First-principles data

According to r2SCAN+SOC, hexagonal LuNi$_{2}$Al$_{3}$ (P6/mmm) (r²SCAN geometry) has a ρλ along the a axis at constant λ of 17.8 ×10⁻¹⁶ Ω m², a resistivity–mean free path product for transport along c, constant-λ approximation of 13.1 ×10⁻¹⁶ Ω m² and a ρ·λ (constant-MFP model, with ρ taken as 3/Tr σ) of 15.9 ×10⁻¹⁶ Ω m².